First-principles data

crystal	space group	case	method	remark	result
MnCo3Al4	P4/mmm	neutral Al vacancy (14-fold site), 32-atom cell	PBEsol+DMFT	-	maximum long-time d-shell magnetic moment in the paramagnetic phase 2.721 μ_B; largest equal-time local magnetic moment of any d shell 3.074 μ_B
AgSn	I4/m	(110) facet, thickness t = 22.5 Å	LDA	-	N(E) within ~0.2 eV of E_F 0.348 states/eV per atom
Y3NpH8	Pm-3m	-	LDA	not the ground state	magnetic moment per atom 0.32 Bohr magnetons per atom
Ti2Ta5	I4/mmm	-	SevenNet-l3i5 (machine-learned potential)	-	formation enthalpy 0.02 eV atom⁻¹
Hf6TiN7	R-3m	Se_N center (site 1 of 4), with 4.76% selenium	PBEsol	-	N(E) within ~0.4 eV of E_F 0.334 states/eV per atom
filled β-Mn-type Mo3Ni2N	-	neutral C_i center, 24-atom supercell	HISS	doubtful: the average over energy may be far from the value at the Fermi level itself, and can even change the other way	N(E) within ~0.4 eV of E_F 0.317 states/eV per atom
Mg2Mo3O8	P63mc	Ga_Mg center (6-fold site), 1 out of 4	PBEsol	doubtful: this method may have relaxed the cell to another structure than the given one	energy of substitution 2.20 eV
Hf3ZrNi4Au2	Amm2	-	r2SCAN	-	formation enthalpy -0.60 eV atom⁻¹
Hf5Te4	I4/m	W_Hf center (13-fold site), 1 out of 15	r2SCAN+rVV10+SOC	doubtful: it includes the strain energy of another functional's geometry	energy of substitution 2.12 eV
Ti2Pt2Se7Te	Pm	neutral Pt_Ti center (site 2 of 2), 24-atom supercell, elemental reference states	HSE06	doubtful: it includes the strain energy of another functional's geometry	formation energy 2.79 eV
CdZn7S7Se	P3m1	P substituting for Se, 1 in 4	SOGGA	doubtful: it includes the strain energy of another functional's geometry	energy of substitution 1.43 eV
YCoRuGe2	I-4m2	As_Ge center, with 25% arsenic	mBEEF	-	N(E) within ~0.4 eV of E_F 0.385 states/eV per atom